DFT results

Al8Mo3 (C2/m), interstitial C next to a vacancy of Al, vacancy on the 4i Al site whose nearest neighbor is Al at 2.68 Å, cell with β = 101° by PBEsol (remark: not checked against measurements) -> ΔE$_f$ relative to the most stable C site (Al-rich limit set by E$_f$ = 0 for a native defect) 2.43 eV, ΔE$_f$ relative to the most stable C site (Mo-rich limit set by E$_f$ = 0 for a native defect) 1.52 eV, formation energy above that of the most favorable C site, for chemical potentials at the middle of their allowed range 1.98 eV